Computed values

r2SCAN run on Sr5Pd2Au2 (Cmce) finished: average partial charge on strontium by Bader partitioning = 1.29 e, average partial charge on palladium by Bader partitioning = -1.64 e, average partial charge on gold by Bader partitioning = -1.59 e
r2SCAN run on PdAg2Al6 (Immm) finished: average partial charge on palladium by Bader partitioning = -3.60 e, average partial charge on silver by Bader partitioning = -2.74 e, average partial charge on aluminum by Bader partitioning = 1.51 e
r2SCAN+rVV10 run on PbMgIn2I6 (R3) finished: minimum magnesium–iodine bond distance d_min = 2.90 angstrom, minimum lead–iodine bond distance d_min = 3.17 angstrom, minimum indium–iodine bond distance d_min = 3.46 angstrom
r2SCAN+rVV10 run on Sc4Bi3Te (Cmmm) finished: average Bader volume of Sc = 12.7 Å³, average Bader volume of Bi = 40.4 Å³, average Bader volume of Te = 39.1 Å³
r2SCAN run on AmMoO4Br (P-1) finished: E_hull = 0.0 meV per atom, cohesive energy (E_coh) = 5.37 eV atom⁻¹, calculated density = 6.13 g/cm^3, spin-orbit-corrected formation energy per atom = -2.450 eV atom⁻¹
r2SCAN run on La2MgAg4Ga3 (P-4m2) finished: average partial charge on lanthanum by Bader partitioning = 1.55 e, average partial charge on magnesium by Bader partitioning = 1.44 e, average partial charge on silver by Bader partitioning = -0.94 e, average partial charge on gallium by Bader partitioning = -0.26 e
r2SCAN run on Hf2RuAl3 (R-3m), 99Ru Mössbauer spectrum finished: Ru Mössbauer isomer shift with respect to ruthenium metal = -0.18 mm/s, eQV_zz(Ru) = 0.32 mm/s, main component Vzz of the EFG tensor at Ru = 4.18 ×10²¹ V/m², ηQ(Ru) = 0.00
r2SCAN run on Ca3Cu2Zn2Si4 (Immm) finished: ρλ product along the least favorable axis = 41.0 ×10⁻¹⁶ Ω m²
r2SCAN run on SrRhRuO6 (P312) finished: max. atomic-sphere spin moment ms = 1.15 μB
r2SCAN run on Cs2ZrGe3O9 (P63/m) finished: splitting of the top two valence bands = 0.00 eV
r2SCAN run on Ca2LaCu9 (R-3m) finished: unscreened intraband plasma energy = 3.75 eV, minimum unscreened ħω_p over polarizations = 3.60 eV, position of the lowest plasmon resonance = 9.36 eV, −ε′/ε″ (633 nm) = 0.79, solar absorptance of an opaque sample = 31 %, visible transmittance T_vis at a film thickness of 10 nm = 37 %
r2SCAN run on BaY2PdO5 (P4/mbm) finished: elastic modulus c11 = 217 GPa, elastic modulus c12 = 122 GPa, elastic modulus c13 = 86.3 GPa, elastic modulus c33 = 298 GPa, elastic modulus c44 = 64.9 GPa, elastic modulus c66 = 81.2 GPa
r2SCAN run on ScCo4Zn8 (I4/mmm) finished: real permittivity ε′ at 633 nm = -1.8, imaginary relative permittivity (2nk) at 633 nm = 20
r2SCAN run on AgZnIn3 (P21/m) finished: average Bader volume of Ag = 21.2 Å³, average Bader volume of Zn = 16.4 Å³, average Bader volume of In = 25.3 Å³
r2SCAN run on Pd2AgGe4 (R-3m) finished: formation energy from the elements = -0.1 eV atom⁻¹
r2SCAN+rVV10 run on Na3Y2TiTe6 (C2/m) finished: net magnetization = 0.0 Bohr magnetons per atom
r2SCAN run on L12 Ti3Al finished: CIELAB lightness = 81, CIELAB a* = -3, CIELAB b* = 4, colour coordinate C* (CIELAB) = 5
r2SCAN run on Ti4CuO2 (Cmcm) finished: average partial charge on titanium by Bader partitioning = 1.21 e, average partial charge on copper by Bader partitioning = -1.79 e, average partial charge on oxygen by Bader partitioning = -1.52 e
r2SCAN+rVV10 run on Cs2Sr3Cl8 (C2/m) finished: E_hull = 80 meV per atom, cohesive energy (E_coh) = 4.07 eV atom⁻¹, calculated density = 2.67 g/cm^3
r2SCAN run on ScPd2Sn2 (Pmmn) (remark: metallic, and in good metals electrons carry most of the heat) finished: ratio of bulk modulus to shear modulus = 3.31, longitudinal acoustic velocity = 4.30 km s⁻¹, shear-wave speed cs = 2.00 km s⁻¹, average sound velocity = 2.25 km s⁻¹, Debye characteristic temperature = 246 K, minimum lattice thermal conductivity κ_min = 0.62 W/mK
r2SCAN run on Ti6OS2 (C2/m) finished: plasma frequency = 2.25 eV, root-mean-square Fermi velocity = 2.41 ×10⁵ m/s, product of electrical resistivity ρ and carrier mean free path λ = 25.7 ×10⁻¹⁶ Ω m², plasma frequency along the direction where it is lowest = 2.20 eV, largest intraband plasma frequency = 2.32 eV, ρλ product along the best axis = 23.9 ×10⁻¹⁶ Ω m²
r2SCAN run on Nb2BeGe (P21/m) finished: real permittivity ε′ at 633 nm = 3.2, imaginary relative permittivity (2nk) at 633 nm = 20
r2SCAN+rVV10 run on RbGa2I8 (C2/m) finished: average partial charge on rubidium by Bader partitioning = 0.86 e, average partial charge on gallium by Bader partitioning = 1.04 e, average partial charge on iodine by Bader partitioning = -0.37 e
r2SCAN run on FeSn4 (I4/mmm), 119Sn Mössbauer spectrum finished: tin isomer shift referenced to SnO2 or CaSnO3 = 2.18 mm/s, ΔEQ(Sn) = -1.02 mm/s, main component Vzz of the EFG tensor at Sn = 12.0 ×10²¹ V/m², ηQ(Sn) = 0.38